Crystal & System & Functional & Remark & ΔE$_{max}$ of the proposed path vs. adsorbed reactant [eV] \\
\hline
MoO$_{2}$Br$_{2}$(a) → MoO$_{2}$Br(a) + Br(a) on the Mo(110) surface with a preadsorbed silicon density of 10.7 atoms/nm² & simulation cell of 1.12 nm² in the surface plane & r2SCAN+rVV10//rev-vdW-DF2 & the same calculation in rev-vdW-DF2 missed its lab check on clean surfaces' barriers; an adsorbed state may be short-lived; no saddle, as the path falls straight to the products; the top lies below the separated reactants or products & -0.03 \\